DFT results

crystal & symmetry & system & functional & remark & result \\
\hline
orthorhombic B1 Ru1(010) surface & Immm, orthorhombic & 4.9 Å thick film & DFT (PBEsol) & - & density of electronic states g(E) within roughly 0.2 eV on either side of the Fermi level 0.715 states/eV per atom \\
BaPt3 & R-3m & (11-20) surface, 4.5 Å film & r2SCAN meta-GGA & - & density of electronic states g(E) within roughly 0.2 eV on either side of the Fermi level 0.524 states/eV per atom \\
hexagonal C2 Ga1 Sb1 Sc4(11$\bar{2}$0) surface & P$\bar{6}$m2, hexagonal & 8.3 Å thick film & r2SCAN meta-GGA & - & density of electronic states g(E) within roughly 0.2 eV on either side of the Fermi level 0.334 states/eV per atom \\
L12 AgCu$_{3}$(111) surface & - & 6.4 Å thick film & TM & doubtful: the k-mesh, or the interpolation on it, may be too coarse & density of electronic states g(E) within roughly 0.2 eV on either side of the Fermi level 0.587 states/eV per atom \\
tetragonal Rh1 Ru4 Sc5(101) surface & P4/mmm, tetragonal & 9.3 Å thick film & r2SCAN meta-GGA & - & density of electronic states g(E) within roughly 0.2 eV on either side of the Fermi level 0.804 states/eV per atom \\
TaNi & P4/nmm & - & HISS+SOC & - & density of electronic states g(E) within roughly 0.2 eV on either side of the Fermi level 0.378 states/eV per atom; ⟨v$_{F}$⟩ 5.940 10⁵ m/s \\
tetragonal Ni2 Si1 & P4/nmm, tetragonal & - & HSE03 & - & density of electronic states g(E) within roughly 0.2 eV on either side of the Fermi level 0.137 states/eV per atom \\
monoclinic S4 Se4 Sn3 Ta1 & Pm, monoclinic & two-dimensional (2D) nanosheet, thickness 1 layer & HISS & doubtful & density of electronic states g(E) within roughly 0.2 eV on either side of the Fermi level 0.186 states/eV per atom \\
tetragonal Co1 Pd1 Ti4(101) surface & P4/mmm, tetragonal & 11.4 Å thick film & DFT (PBEsol) & - & density of electronic states g(E) within roughly 0.2 eV on either side of the Fermi level 0.986 states/eV per atom; maximum local spin moment 0.000 Bohr magnetons \\
tetragonal Sn1 Ti2 V1 & P4/mmm, tetragonal & - & PBEsol+SOC & - & density of electronic states g(E) within roughly 0.2 eV on either side of the Fermi level 0.816 states/eV per atom \\
Zr2CoGa & P21/m & (110) surface, 9.1 Å film & r²SCAN+rVV10 & - & density of electronic states g(E) within roughly 0.2 eV on either side of the Fermi level 0.924 states/eV per atom \\
Mn6CN2 & P-31m & (11-20) surface, 4.7 Å film & HSE06 hybrid DFT & - & density of electronic states g(E) within roughly 0.2 eV on either side of the Fermi level 0.244 states/eV per atom; electron spin polarization in an energy window around E$_{F}$ -8.08 %; maximum local spin moment 3.579 Bohr magnetons \\
monoclinic Nb2 Te3 & C2/m, monoclinic & - & DFT-LDA & - & density of electronic states g(E) within roughly 0.2 eV on either side of the Fermi level 0.638 states/eV per atom \\
tetragonal C1 Ga1 Ti3(100) surface & P4/mbm, tetragonal & 8.7 Å thick film & DFT (PBEsol) & - & density of electronic states g(E) within roughly 0.2 eV on either side of the Fermi level 0.932 states/eV per atom \\
monoclinic In3 Mg2 Pd2(100) surface & C2/m, monoclinic & 4.6 Å thick film & MS1 & doubtful & density of electronic states g(E) within roughly 0.2 eV on either side of the Fermi level 0.536 states/eV per atom \\
LaIrCoO6 & P312 & - & DFT (PBEsol) & - & density of electronic states g(E) within roughly 0.2 eV on either side of the Fermi level 0.501 states/eV per atom; electron spin polarization in an energy window around E$_{F}$ 8.26 %; Hill shear modulus 48.52 GPa; Young's modulus (Voigt–Reuss–Hill average) 131.6 GPa; elastic constant C$_{11}$ 249.6 GPa; elastic constant C$_{12}$ 145.4 GPa \\
monoclinic Ca1 Cu1 Mg1(010) surface & P2$_{1}$/c, monoclinic & 8.5 Å thick film & DFT (PBEsol) & - & density of electronic states g(E) within roughly 0.2 eV on either side of the Fermi level 0.609 states/eV per atom \\
TaWGe & P-62m & - & optB88-vdW & - & density of electronic states g(E) within roughly 0.2 eV on either side of the Fermi level 0.345 states/eV per atom \\
ordered InP$_{0.4}$Sb$_{0.6}$ & - & (010) thin film, with a thickness of about 9 Å, orientation given in the ordered crystal's own axes & BEEF-vdW & - & density of electronic states g(E) within roughly 0.2 eV on either side of the Fermi level 0.594 states/eV per atom \\
Mg1 Pt2 Y1 & - & (110) thin film, thickness of about 7 Å, with substitution of the outermost Mg by In & optB86b-vdW & - & density of electronic states g(E) within roughly 0.2 eV on either side of the Fermi level 0.360 states/eV per atom \\
Sc2IrCoGa4 & Amm2 & (010) surface, 8.1 Å film & BLYP & - & density of electronic states g(E) within roughly 0.2 eV on either side of the Fermi level 0.725 states/eV per atom \\
BaLaNi2As2 & P-3m1 & (11-20) surface, 4.1 Å film & r2SCAN meta-GGA & - & density of electronic states g(E) within roughly 0.2 eV on either side of the Fermi level 0.880 states/eV per atom \\
hexagonal Cu1 Te2 Ti6(10$\bar{1}$0) surface & P$\bar{6}$2m, hexagonal & 18.3 Å thick film & r²SCAN+SOC & - & density of electronic states g(E) within roughly 0.2 eV on either side of the Fermi level 1.111 states/eV per atom \\
Au5Cu & Cmmm & - & r²SCAN+D3(BJ)-ATM & - & density of electronic states g(E) within roughly 0.2 eV on either side of the Fermi level 0.254 states/eV per atom \\
trigonal Mo3 Ta1 Ti2(11$\bar{2}$0) surface & P3m1, trigonal & 9.1 Å thick film & r2SCAN meta-GGA & - & density of electronic states g(E) within roughly 0.2 eV on either side of the Fermi level 1.053 states/eV per atom \\
triclinic Pd13 Sn2(100) surface & P$\bar{1}$, triclinic & 9.0 Å thick film & r2SCAN meta-GGA & - & density of electronic states g(E) within roughly 0.2 eV on either side of the Fermi level 0.972 states/eV per atom \\
tetragonal B1 Ir2 Zn2(100) surface & P4/mbm, tetragonal & 11.3 Å thick film & DFT-LDA & doubtful & density of electronic states g(E) within roughly 0.2 eV on either side of the Fermi level 0.405 states/eV per atom \\
NdPtIn & P-62m & - & DFT (PBEsol) & doubtful & density of electronic states g(E) within roughly 0.2 eV on either side of the Fermi level 2.232 states/eV per atom \\
tetragonal Cr1 Ru1 Ta6(100) surface & I4/mmm, tetragonal & 6.7 Å thick film & vdW-DF-cx & - & density of electronic states g(E) within roughly 0.2 eV on either side of the Fermi level 1.229 states/eV per atom \\
CoFe & Cmme & (010) surface, 5.9 Å film & DFT-LDA & - & density of electronic states g(E) within roughly 0.2 eV on either side of the Fermi level 1.089 states/eV per atom; electron spin polarization in an energy window around E$_{F}$ -65.19 %; maximum local spin moment 2.690 Bohr magnetons \\
MnAu2Ag & I-4m2 & (100) surface, 6.0 Å film & DFT-LDA & - & density of electronic states g(E) within roughly 0.2 eV on either side of the Fermi level 0.466 states/eV per atom; maximum local spin moment 4.147 Bohr magnetons \\
tetragonal Co3 Fe1 Ga2(101) surface & P4/mmm, tetragonal & 8.1 Å thick film & DFT (PBEsol) & - & density of electronic states g(E) within roughly 0.2 eV on either side of the Fermi level 0.650 states/eV per atom; electron spin polarization in an energy window around E$_{F}$ -26.27 %; maximum local spin moment 2.775 Bohr magnetons \\